Calculated properties

We ran r2SCAN meta-GGA on the (101) facet of NaMgAs in P4/nmm (terminated by Na over Mg, from the bulk band edges) and found that its ionization energy is 3.55 eV.
When the (001) facet of Ta3P in P4_2/n (terminated by half a plane of TaP over 2 Ta) is calculated with r2SCAN meta-GGA, the work function φ is 4.29 eV.
We ran r2SCAN meta-GGA on a dilute solid solution of gallium in SmIr2Si2 in I4/mmm (remark: it replaces Si; with a chemical potential of -1.43 eV for the replaced atom) and found that its solution energy relative to the elemental solute is -0.77 eV.
We ran r2SCAN meta-GGA on the (103) facet of CaCu2Ge2 in I4/mmm (terminated by Cu over Ge) and found that its γ_surf is 0.94 J/m^2.
We ran r2SCAN meta-GGA on the (10-1) facet of La2Cu2P3 in C2/m (terminated by CuP over La) and found that its average surface stress (fxx + fyy)/2 (positive in tension) is 1.3 N/m.
We ran r2SCAN with HSE06 band edges on a H interstitial defect in wolframite-type InVO4 (defect formation energy minimized over growth conditions) and found that its midgap formation energy is -0.59 eV.
When Sn-site B in Ba2Sn in Pnma is calculated with r2SCAN with HSE06 band edges, the number of unpaired electrons in the +2 charge state is 1, the number of unpaired electrons in the +1 charge state is 2 and the number of unpaired electrons in the -1 charge state is 0.00.
When a self-localized hole in CuNb3O8 in P2_1/c is calculated with r2SCAN meta-GGA, the polaron self-trapping energy is 0.16 eV.
We ran r2SCAN+rVV10 on a random alloy of Sb1.917Rh0.083Se3 in Pnma and found that its V/N is 27.5 A^3/atom.
We ran r2SCAN meta-GGA on the (010) facet of LiSiB6 in Cmce (terminated by Li over Si, from the bulk band edges) and found that its conduction band minimum below the vacuum level is 3.99 eV.
We ran r2SCAN meta-GGA on dilute O-site F in IrO2 in P4_2/mnm and found that its ΔH_soln (at solute saturation) is 0.78 eV and its solute relaxation volume is 2.8 Å³ per solute atom.
We ran r2SCAN+rVV10 with HSE06 band edges on W-site La in 2H-WSe2 in P6_3/mmc (defect formation energy minimized over growth conditions) (remark: further charges may be stable) and found that its midgap formation energy is 4.89 eV.
When a substitutionally disordered alloy of La0.25Y0.75ScO3 in Pnma is calculated with r2SCAN meta-GGA, the mixing energy per atom (ΔE_mix) is 8.9 meV/atom, the ΔH_mix/[x(1 − x)] is 0.239 eV per shared site, the ρ is 5.15 g/cc and the (V − V_Vegard)/V_Vegard is 0.2 %.
We ran r2SCAN meta-GGA on the (11-20) surface of 4H-ZnS in P63mc (ending in ZnS over ZnS, from the bulk band edges) and found that its ionization energy is 6.32 eV. As measured, ZnS (phase not stated) has an ionisation energy of 7.6 eV.
When a H interstitial defect in BaSn2O3 in C2/c is calculated with r2SCAN with HSE06 band edges, the E(−/+) - E_VBM is 1.19 eV and the E_CBM - E(−/+) is 0.53 eV.
When the (100) facet of rock-salt CeN (terminated by CeN over CeN) is calculated with r2SCAN meta-GGA, the γ_surf is 0.90 J/m^2.
When the (01-12) facet of SmAu3Al7 in R-3c (terminated by Au over Al and, on the other side, terminated by Al over Al and AuAl) is calculated with r2SCAN meta-GGA, the γ_avg is 1.37 J/m^2 and the mean tensile surface stress averaged over in-plane directions is 1.1 N/m.
When the (110) surface of Hf4N in Pm-3m (ending in Hf2N over 2 Hf) is calculated with r2SCAN meta-GGA, the work function φ is 3.09 eV.
When the (001) facet of orthorhombic perovskite CaHfS3 (terminated by 2 S over S) is calculated with r2SCAN meta-GGA, the average surface stress (fxx + fyy)/2 (positive in tension) is 0.8 N/m.
We ran r2SCAN with HSE06 band edges on the S vacancy in Bi2In4S9 in P-3c1 (on the 12g position, fractional coordinates 0.03, 0.38, 0.92) and found that its 0–0 transition energy for hole capture starting from charge state -2 is 1.19 eV, its relaxation energy for hole capture in charge state -2 is 0.53 eV, its mean phonon energy ħω for hole capture at q = -2 is 22 meV, its classical barrier ΔEb for non-radiative hole capture in the -2 charge state is 0.20 eV, its luminescence band maximum for radiative capture of a hole by the defect with charge -2 is 0.66 eV and its emission bandwidth at 300 K for hole capture by a center of charge -2 is 0.40 eV.
We ran HSE06 hybrid DFT on Si on Ga's site in SrGa2O4 in P21 (site 2a at 0.22 0.67 0.72) and found that its E(0/+) - E_VBM is 4.75 eV and its E_CBM - E(0/+) is 0.06 eV.
We ran DD-RSH-CAM on O-site N in laurionite-type Ba(OH)I and found that its E(2+/3+) - E_VBM is 0.20 eV, its E_CBM - E(2+/3+) is 6.41 eV, its E(+/2+) - E_VBM is 1.55 eV, its E_CBM - E(+/2+) is 5.06 eV, its E(0/+) - E_VBM is 2.51 eV and its E_CBM - E(0/+) is 4.10 eV.
When the (10-11) facet of Ni3Pd2 in R-3m (terminated by Ni over Pd, Ni and Pd) is calculated with r2SCAN meta-GGA, the work function φ is 4.67 eV.
We ran r2SCAN meta-GGA on a dilute solid solution of scandium in HfMoN2 in Pnma (remark: it replaces Hf) and found that its ΔH_soln (at solute saturation) is -0.31 eV and its solute relaxation volume is -0.7 Å³ per solute atom.